According to r²SCAN+D3(BJ), MgAl2SnO6 (P-3m1) (at 4.5 GPa) has a median energy of optical transitions of 10.86 eV.
At the GGA-PBEsol level, RhBiSe (P213, No. 198) (at 3 gigapascals) shows a median energy of optical transitions of 1.856 eV.